PBEsol run on VRh3 (Pm-3m) finished: DOS within ~0.2 eV of EF = 0.586 states/eV per atom, mean magnitude of the group velocity on the Fermi surface = 4.866 10⁵ m/s, ħω_p (directional average) = 5.580 eV, orientationally averaged ρλ figure of merit = 9.161 10⁻¹⁶ Ω m²
LDA run on ordered Ba0.5Sr1.5MgAs2 (Cm, no. 8), on the lattice of BaSr3Mg2P4 finished: theoretical minimum direct band gap = 1.024 eV
r2SCAN run on Ca2AgY (P4mm, no. 99), on the lattice of Ca2MgY (remark: doubtful) finished: product of resistivity and electron mean free path along the c direction = 14.43 10⁻¹⁶ Ω m²
r2SCAN run on GaBNP (Pmc2_1, no. 26) finished: a = 3.232 angstrom, length of lattice vector b = 5.681 angstrom, cell length c = 5.151 angstrom, calculated density = 4.408 g/cm³, mean NN distance = 1.798 angstrom, minimum distance from B to its nearest neighbors = 1.600 angstrom
r2SCAN+D4 run on Sr6Te2S3Se (C2, no. 5) finished: mean high-frequency relative permittivity = 4.745, static refractive index n(0) averaged over directions = 2.178
r2SCAN run on cadmium orthogermanate (Cd2GeO4) (C2/m, no. 12), on the lattice of Cd2SnO4 finished: lowest zone-center optical phonon frequency (negative if imaginary) = -116.4 1/cm
SevenNet-0+D3(BJ) (machine-learned potential) run on ordered Ga0.25Al0.75As0.75Sb0.25 (P3m1, no. 156) finished: ΔHf = -0.30 eV atom⁻¹
BEEF-vdW run on Ga3GeCN3 (Pm, no. 6) finished: V/N = 12.0 Å³ per atom